{"compound": "tetragonal TiMoN (titanium molybdenum nitride)", "space_group": "I41md, #109", "system": "(110) facet, thickness t = 5.9 Å", "method": "optB88-vdW", "workfunction [eV]": 3.77}
{"compound": "tetradymite-type Sb2SeTe2", "space_group": "R-3m", "system": "sheet, 1 layer", "method": "revPBE+D3", "electron affinity χ [eV]": 4.13}
{"compound": "hexagonal TaNb2P3 (tantalum niobium phosphide)", "space_group": "P-6m2, #187", "system": "neutral P vacancy (V(P)) (next to 3 Nb and 3 Ta), cell size N_atoms = 24", "method": "PBE", "average outward displacement of the defect's nearest neighbors [angstrom]": 0.011, "largest displacement of a host atom [angstrom]": 0.050}
{"compound": "gamma-TiCu", "space_group": "P4/nmm", "system": "(001) surface, 5.8 Å film", "method": "MACE-MPA-0 (machine-learned potential)", "surface energy γ [J/m²]": 2.06}
{"compound": "NaAlGe", "space_group": "P4/nmm", "system": "(100) surface, 6.3 Å film", "method": "PBE", "theoretical electronic band gap [eV]": 0.00}
{"compound": "Al3PAsSb", "space_group": "P3m1", "system": "Sn substituting for P, 1 in 4", "method": "PBEsol", "energy of substitution [eV]": 1.96}
{"compound": "hexagonal Re3N (rhenium nitride)", "space_group": "P-6m2, #187", "system": "(11-20) facet, thickness t = 4.2 Å", "method": "rev-vdW-DF2", "D(E) averaged from about 0.2 eV below to about 0.2 eV above E_F [states/eV per atom]": 1.073}
{"compound": "tetragonal intermetallic V13Ni3", "space_group": "P4/mmm, #123", "system": "neutral Ni vacancy (Vac(Ni)) (site 1 of 3), cell size N_atoms = 32", "method": "PBEsol", "D(E) averaged from about 0.4 eV below to about 0.4 eV above E_F [states/eV per atom]": 1.183}